Simulation summary

crystal, symmetry, case, theory, result
tetragonal CoCu₂, "I4/mmm, tetragonal", "biaxial ε∥ = +2%, (110) plane", DFT-PBE, mean density of states in a window of roughly ±0.2 eV centred on EF 0.776 states/eV per atom; average electron speed at the Fermi level 3.698 10⁵ m/s; spin polarization near EF -61.57 %; largest local magnetic moment (spin contribution) 1.693 μ_B
Sc2InGaAl2N6, C2, at 8 GPa, MACE-MPA-0 (machine-learned potential), average volume per atom 10.1 Å^3/atom